First-principles data

r2SCAN predicts that Te substituting for Br (site 1 of 2) in Na2AgSbBr6 in R3 (1 in 24) has a ΔE_sub of 2.17 eV.